Computed values

PET-OMAD-S (machine-learned potential) gives WSnS3Te (Imm2) a bulk modulus of 26 GPa.
r2SCAN+SOC gives a (100)-oriented tetragonal Rh2LaP2 surface (I4/mmm, no. 139) (thickness t = 8.3 Å) (remark: doubtful: it includes the strain energy of another functional's geometry) a surface energy of 1.4 J/m2.